PdSe (P4_2/m, #84), substitutional germanium on the selenium site (Ge_Se), sublattice concentration 1/16
functional: r²SCAN
density of states within about 0.4 eV of the Fermi energy: 0.290 states/eV per atom